Simulation summary

- Al3GaTlAs5 [Imm2]: r2SCAN meta-GGA computed bandgap energy 0.9 eV
- Rb2K2SeTe [R3m]: r2SCAN+D3(BJ) heat of formation -1.2 eV/atom
- VZrBr6 [P-31m]: rVV10 Hill shear modulus 8.35 GPa, isotropic Young's modulus in the Voigt–Reuss–Hill (VRH) scheme 21.48 GPa, elastic modulus C11 27.28 GPa, elastic modulus C12 7.89 GPa, elastic modulus C13 6.31 GPa, elastic modulus C33 64.71 GPa
- Ba3S2Se [P-3m1]: DFT (PBEsol) CBM effective mass 0.42 m_0
- AlGaSrTe4 [P4/nbm]: r2SCAN meta-GGA CBM effective mass 0.27 m_0
- Pt2CdAl [P4/mmm]: MACE-MPA-0 (machine-learned potential) wavenumber of the lowest-lying optical phonon at the Brillouin zone centre (negative if imaginary) 60.36 cm-1
- Zn5S2SeTe2 [R3m]: DFT (PBEsol) volume 23 Å³ per atom
- Zn2Hg2MgSe5 [Imm2]: r2SCAN meta-GGA (remark: without LO-TO splitting) top zone-centre optical mode 315 cm-1
- Ir3Ti [P63/mmc]: r2SCAN meta-GGA heat of formation -0.7 eV/atom
- TiHfMg2O6 [R3], uniaxially strained by -0.75% along [0001]: r2SCAN meta-GGA lattice constant a 5.174 Å, c-axis lattice parameter 13.86 Å, density ρ 5.753 g/cm3, mean NN distance 1.964 Å, shortest Hf–neighbor distance in the first coordination shell 1.998 Å, longest Hf–neighbour distance in the first coordination sphere 2.188 Å
- ZnTe (zinc telluride) [F-43m], +2.4% [110] uniaxial strain, lateral dimensions fixed: r2SCAN meta-GGA strain energy 4.138 meV atom⁻¹, uniaxial stress (+ tensile, − compressive) 1.983 GPa
- Ge6SSe4Te [P3m1]: r2SCAN meta-GGA (remark: doubtful: it relaxed to a cell whose proportions differ from the given one's by over 8%) wavenumber of the lowest-lying optical phonon at the Brillouin zone centre (negative if imaginary) 30.98 cm-1, average lattice thermal conductivity at 300 K 1.438 W/m-K, κL (⊥ c, 300 K) 1.806 W/m-K, κph ∥ c at 300 K 0.701 W/m-K, mean κ_lat of the monoisotopic crystal at T = 300 K 1.450 W/m-K
- Ta3Ti3C4Si2 [P3m1]: DFT (PBEsol) (remark: without LO-TO splitting) top zone-centre optical mode 681 cm-1
- Ca3Hf2ZrBi6 [C2/m]: DFT-LDA density of states N(E) averaged over approximately EF ± 0.4 eV 0.334 states/eV per atom
- Al3Ga3P2Sb4 [P3m1]: DFT-LDA (remark: doubtful: it includes the strain energy of another functional's geometry) heat of formation -0.2 eV/atom
- Al5P3BiSb [R3m], [1-100], [0001] shear strain component = +5.4%: PET-MAD-S 1.6 (machine-learned potential) strain energy 6.514 meV atom⁻¹, shear stress 1.607 GPa
- Al4P3As [Pmm2]: HSE06 hybrid DFT wavenumber of the lowest-lying optical phonon at the Brillouin zone centre (negative if imaginary) 106.5 cm-1
- SnScLa2N [P4/mmm], using the La2YSnN cell parameters: TM density of states N(E) averaged over approximately EF ± 0.2 eV 0.939 states/eV per atom
- IrTi [Cmcm], using the VIr cell parameters: AM05 computed bandgap energy 0.0 eV [experiment: unstrained IrTi (phase not stated): band gap = 0 eV (a metal, no gap)]
- SnCu2Au2Sb [I4mm], ε_biax = +1% in the (001) plane: HSE06 hybrid DFT volume 19 Å³ per atom
- Zr4HfS3Se7 [P3m1]: HSEsol computed bandgap energy 0.9 eV
- Ba4Hf3PbO12 [P4/mmm]: r2SCAN meta-GGA (remark: doubtful: two programs disagree under PBEsol) εs 39
- CdLiSeCl [R3m]: r2SCAN meta-GGA (remark: doubtful: two programs disagree under PBEsol) c-axis lattice parameter 20.00 Å
- Ti6BP2 [P-62m]: r2SCAN meta-GGA heat of formation -1.0 eV/atom
- MoTa2CB2 [Pm]: MACE-MPA-0 (machine-learned potential) volume 11 Å³ per atom
- PtMoTiHf [I4/mmm]: MACE-MPA-0 (machine-learned potential) Hill shear modulus 66.22 GPa, isotropic Young's modulus in the Voigt–Reuss–Hill (VRH) scheme 175.5 GPa, highest zone-center phonon frequency of the computed cell 217.7 cm-1, alloy formation enthalpy from the P4/mmm parent compounds Hf2MoPt and Ti2MoPt 28.85 meV atom⁻¹, polycrystalline Poisson's ratio ν (Hill average) 0.325, longitudinal wave velocity of the polycrystalline aggregate 4.495 km s⁻¹
- Ga4Se7S [P1]: DFT (PBEsol) (remark: doubtful) εs 16
- NbY2KO6 [R3]: r2SCAN meta-GGA εs 15
- RuSrBa2Se6 [I4/m]: DFT (PBEsol) volume 28 Å³ per atom
- Cd2MgS3 [Immm]: r2SCAN+SOC computed bandgap energy 1.2 eV
- Al3Ga2CuMg3 [P-62m]: r2SCAN meta-GGA bulk resistivity at room temperature 9 micro-ohm cm
- Au2AgZn [P4mm]: r2SCAN meta-GGA density of states N(E) averaged over approximately EF ± 0.2 eV 0.254 states/eV per atom, average vF 11.96 10⁵ m/s, directionally averaged bare plasma frequency 8.249 eV, in-plane Drude plasma frequency 8.315 eV, bare c-axis plasma frequency ωp,c 8.116 eV, orientation-averaged ρλ product 9.467 10⁻¹⁶ Ω m²